Computed values

When an O atom (in CO; bonded to C; one of 2 alike) of reacted W(CO)6 (split into C4O4W (on Ir and O) and 2 × CO (on Ir)) on Ir(111)-(2×2)-O (θ = 1/4, fcc sites) (surface coverage 0.98 nm⁻²) is calculated with r²SCAN ΔSCF on r²SCAN+rVV10 geometries (remark: its lab check passed, but had no case like this; other products may be lower), the O 1s core-electron binding energy (CEBE) from E_F on a scale anchored to one measured line is 532.02 eV.
We ran r²SCAN+rVV10 on tetragonal (P42/nmc) HfO2 with La on 12.5% of the cation sites and Nb on 12.5% of the cation sites (stress-free, one quasi-random Hf24La4Nb4O64 cell) (remark: the tetragonal cell is distorted, and is tetragonal only on average) and found that its ⟨Z*⟩ of La is 4.29 e, its ⟨Z*⟩ of Hf is 5.31 e, its ⟨Z*⟩ of Nb is 5.95 e and its ⟨Z*⟩ of O is -2.63 e.
When the metal atom (of those within 4 Å) whose 1s level changes most at an O vacancy (charge +2) in amorphous In-Zn-O with In:Zn = 5:1 is calculated with r²SCAN ΔSCF (remark: not checked against measurements; a learned potential made the glass; without the cell's charged background, about 0.2 eV higher per unit of positive charge; some sites aren't minima in HSE06; some sites include a lasting rearrangement of the glass), the mean shift in In 3d core-electron binding energy (ΔCEBE) across 7 sites where the atom is indium, measured from that element's average in the defect-free film is 0.39 eV, the minimum In 3d core-level binding-energy shift over 7 In sites (relative to the In mean in the defect-free film) is -0.08 eV and the In 3d BE shift vs. the defect-free film's In mean (highest of 7 sites occupied by In) is 0.57 eV.
When the gas-phase reaction Cu(hfac)2 → Cu(hfac) + hfac (hfac: hexafluoroacetylacetonato) is calculated with a collision-limit estimate on r²SCAN-D4//PBE0-D3(BJ) (remark: not checked against measurements), the log10 of an upper bound on the high-pressure rate constant in s⁻¹ at 200 °C is -17.0, the log10 of an upper bound on the high-pressure rate constant in s⁻¹ at 300 °C is -10.3 and the log10 of an upper bound on the high-pressure rate constant in s⁻¹ at 400 °C is -5.5.